Formula, Symmetry, System, Theory, Remark, Result
acac-release step BH2OC(CH3)(CHC(CH3)(O))* ⟶ acac* + BH2* at the Mo(110) surface, -, acac: acetylacetonate, r²SCAN+rVV10//rev-vdW-DF2, the same calculation in rev-vdW-DF2 missed its lab check, "forward barrier E_a,fwd, referenced to the adsorbed reactant 0.50 eV; transition-state energy relative to the gas-phase reactant -3.36 eV"
gas-phase dissociation GeMe3Et⁺ → GeMe3⁺ + C2H5, -, -, ωB97M-V//ωB97X-D3(BJ), not checked against measurements, dissociation energy at 0 K 1.00 eV
single Cs atom on free-standing graphene with a six-atom vacancy (one ring removed) whose 6 edge atoms are each terminated by one H, -, -, HSE06+rVV10 on r²SCAN+rVV10 geometries, the same calculation in r2SCAN+rVV10 missed its lab check, "E_sheet + E_free atom − E_sheet+atom at the most stable site 1.54 eV; energy at the penetration transition state, referenced to the free atom 1.97 eV; energy change from an adatom on the pristine sheet to the most stable site 0.12 eV; energy at the top of the pass-through path measured from the adatom state on the pristine monolayer 3.62 eV"
Si2N2O, Cmc21, "vacancy of N, net spin 0 μB at charge +1 and 1 μB at charge 0", r²SCAN, the same atoms are lower as another defect; such values missed their lab check, FWHM at 0 K of the luminescence from electron capture by a centre of charge +1 0.59 eV; emission linewidth at 0 K for hole capture by the 0 charge state 0.57 eV
free pair of neutral beryllium and neon atoms, -, "pair energy minus the sum of the isolated-atom energies, lowest state found", scalar-relativistic CCSD(T), not checked against measurements, two-body interaction energy at 0.25 Å separation 638.8 eV; two-body interaction energy at 0.3 Å separation 440.2 eV; two-body interaction energy at 0.35 Å separation 323.0 eV; two-body interaction energy at 0.4 Å separation 248.9 eV; two-body interaction energy at 0.45 Å separation 192.6 eV; two-body interaction energy at 0.5 Å separation 145.9 eV
an isolated pair of neutral Mn and Pt atoms, -, "lowest electronic state found, head-on collision, by centre-of-mass energy", scalar-relativistic Hartree-Fock, "not checked against measurements; lacks spin-orbit coupling, which matters here", minimum interatomic separation R_min in a collision at 3 eV 1.885 angstrom; minimum interatomic separation R_min in a collision at 10 eV 1.641 angstrom; minimum interatomic separation R_min in a collision at 30 eV 1.378 angstrom; minimum interatomic separation R_min in a collision at 100 eV 1.090 angstrom
O vacancy close to the o-Hf0.5Zr0.5O2(100)/a-SiO2 heterointerface, -, "1.8 Å into the amorphous SiO2 from interface 1, total charge 0, reaction: Si-Si + H2 → Si-H + H-Si", r²SCAN+rVV10, one path at one site in one model; the products have a lower arrangement; not checked against measurements, formation energy of the final state from the neutral site and gas-phase H2 0.39 eV
P_Si substitutional defect at the (114) symmetric [1-10]-tilt grain boundary in C11b MoSi2, -, one impurity atom per 0.81 nm², r²SCAN, not checked against measurements; the host has moments that may be an artifact; the fracture surfaces are metastable, "Rice-Wang embrittlement energy per solute atom, signed negative for embrittlers and positive for cohesion enhancers, solute not redistributed after cleavage -0.33 eV; change in work of separation per unit area (solute left in its as-cleaved position) -0.07 J/m2; segregation energy at the free surface without solute redistribution after cleavage, zero at a substitutional site in bulk MoSi2 (negative = segregates) -0.77 eV"
"Si(110), with one H on each top Si atom", -, "etch step (*Si)(*SiH)2SiF + HCl(g) → (*Si)(*SiH)SiClF + *SiH2 (HCl breaking the Si-Si chain bond), 1.25 nm² cell", HSE06-D3(BJ)//r²SCAN+rVV10, r2SCAN+rVV10 missed its lab check on barriers, reaction barrier measured from the adsorbed initial state 1.84 eV; barrier height relative to the separated reactants 1.60 eV; reverse activation energy 1.50 eV
"calcium- and tin-codoped wurtzite GaN, with 8.33% and 8.33% of cation sites occupied, respectively", -, "zero stress, one Ga40Ca4Sn4N48 special quasirandom structure (SQS)", LDA, not checked against measurements, a lattice parameter 3.226 angstrom; c-axis lattice constant 5.220 angstrom
dissociative attachment process e + ZnFCl → F⁻ + ZnCl in the gas phase, -, -, CCSD(T)//ωB97X-D3(BJ), not checked against measurements, reaction threshold energy from thermochemistry at 0 K 1.94 eV
an O vacancy with added N near the interface of amorphous SiO2 on amorphous InGaZnO4, -, 0.3 Å into the amorphous SiO2 from interface 1, HISS, one site in one model; the passivant doesn't stay bonded at the defect; a nearby site is lower; a lower state of another sort isn't counted; includes a wider rearrangement of the stack; an unsure charge correction; its depth differs with its charge; the same calculation in HSE06 missed its lab check, thermodynamic transition level ε(+4/+3) relative to the valence band maximum of amorphous InGaZnO4 1.15 eV
Ga2O3 (amorphous), -, "Ga atom (bonded to 5 O; 2.12 Å from the defect) at an O vacancy (charge +2; the missing O was bonded to 3 Ga; nearest metals Ga at 2.0 Å, Ga at 2.1 Å, Ga at 2.7 Å, Ga at 3.0 Å and Ga at 3.0 Å)", LAK on r²SCAN geometries, such values missed their lab check; a learned potential made the glass, C_Q(⁷¹Ga) 26.6 MHz
diamond-cubic germanium, Fd-3m, "point defect O(Ge), charge state -2, off-site O (interstitial–vacancy-like), free-carrier scattering neglected, defect concentration 1×10²⁰ cm⁻³", PBEsol (partly with r²SCAN force constants) + T-matrix and Boltzmann transport, "the same calculation in r2SCAN missed its lab check on dopants that give free carriers; rough, as its electronic state depends on the k-points; the host's gap nearly or wholly closes in this functional; rough, as it relaxed to another structure than r2SCAN's; that move may be an artifact of one k-point; rough, as its distortion may be an artifact of one k-point", relative lowering of the 300 K lattice thermal conductivity 65 %; thermal resistivity increment ΔW (300 K) 38 m K/kW
elemental rhodium (Rh), Fm-3m, "I–vacancy complex, I neighboring 12 Rh, incl. vacancy formation, μ_I from HI with H2 as product", r²SCAN, not checked against measurements, heat of solution without zero-point correction 2.52 eV; ZPE-corrected solution energy 2.54 eV
LaYO3 perovskite, -, "space group 62 (Pnma), zero applied stress, pseudo-cubic basis with c ≥ b ≥ a", r²SCAN+rVV10, this method missed its lab check, soft-mode frequency (E ∥ a) 77 cm^-1; soft-mode frequency (E ∥ b) 77 cm^-1; soft-mode frequency along the c axis 67 cm^-1; relative contribution of the soft mode to the lattice dielectric constant along a 0.10; fraction of the b-axis ionic permittivity due to the soft mode 0.10; soft-mode share of the c-axis lattice permittivity 0.80
"zinc- and silicon-codoped wurtzite AlN, with 16.7% and 16.7% of cation sites occupied, respectively", -, "(0001) film, ε_xx = ε_yy = -2%, single SQS cell (Al32Zn8Si8N48)", HSE06 on r²SCAN+rVV10 geometries, this method missed its lab check, computed bandgap (counting any defect levels) 4.02 eV
free pair of neutral iron and strontium atoms, -, "lowest-lying state found, unrestricted orbitals", scalar-relativistic r²SCAN, -, net number of unpaired spins at a separation of 1.4 Å 0.00; net number of unpaired spins at a separation of 1.5 Å 2; net number of unpaired spins at a separation of 1.6 Å 2; net number of unpaired spins at a separation of 1.8 Å 2; net number of unpaired spins at a separation of 2.4 Å 4
amorphous phase of MgSiO3, -, "one H2 molecule, most stable location in one simulation box, center-to-nearest-atom distance in undisturbed glass: 2.36 Å, shortest contact: H···O 2.32 Å", r²SCAN on r²SCAN+rVV10 geometries, not checked against measurements; a learned potential made the glass, "dissolution energy (referenced to the free gas, negative if favorable) 0.13 eV"
amorphous In-Ga-Zn oxide (In:Ga:Zn = 5:1:3), -, "O atom (bonded to 3 In and 1 Zn; 3.86 Å from the defect) at interstitial H (charge -1; as H on metal; nearest metals In at 1.9 Å, In at 2.1 Å, Ga at 2.2 Å, Zn at 3.0 Å and Zn at 3.1 Å)", HSE06 on r²SCAN geometries, such values missed their lab check; a learned potential made the glass; usually not the lowest form at this charge, ¹⁷O QCC (C_Q) -2.74 MHz
interstitial nitrogen at the (112)/[1-10] symmetric tilt boundary in WSi2 (C11b structure), -, one impurity atom per 0.82 nm², RPBE, not checked against measurements, "segregation energy at the most stable site, relative to an interstitial site in bulk WSi2 (negative = favourable) -1.34 eV"
organosilicate glass (SiCOH) with one methyl group to three Si (modelled as Si30C10O55H30), -, "one H2 molecule, at one cell's bottleneck, in a ring of 11 Si and 11 O atoms, centred 1.76 Å from the nearest atom of the undisturbed glass, closest contact H to H 2.01 Å, at the transition state", r²SCAN+rVV10, the glass is a bond-switching model, harmonic wavenumber ν̃ of the highest-frequency guest mode in a rigid glass matrix 4450 cm^-1; rigid-host harmonic frequency ω of guest mode 2 (in descending order of frequency) 670 cm^-1; harmonic vibrational frequency of the guest's 3rd highest mode with the glass atoms frozen 380 cm^-1; harmonic wavenumber ν̃ of the 4th highest guest mode in a rigid glass matrix 260 cm^-1; harmonic wavenumber ν̃ of the 5th highest guest mode in a rigid glass matrix 120 cm^-1
"Ge(OEt)4 adsorbed on hydroxylated α-Al2O3(0001), with 15.3 bridging OH per nm²", -, "adsorbed as the whole molecule, 0.73 per square nanometre", r²SCAN+rVV10, -, "substrate deformation energy E_def,sub 0.05 eV; adsorbate contribution to the deformation energy 0.10 eV; interaction energy of the strained adsorbate and surface in the distortion/interaction analysis -1.30 eV; E_c^nl contribution to E_ads -0.64 eV"
interstitially dissolved O in the subsurface region of NiAl(110) terminated by Al and Ni, -, "1.4 O/nm², most stable site at a depth of 2.15–4.3 Å", RPBE on rescaled rev-vdW-DF2 geometries, the same calculation in rev-vdW-DF2 missed its lab check on pure metals, reaction energy for H2O(g) → O(absorbed) + H2(g) (negative if exothermic) 1.80 eV; ΔE relative to on-surface O 2.25 eV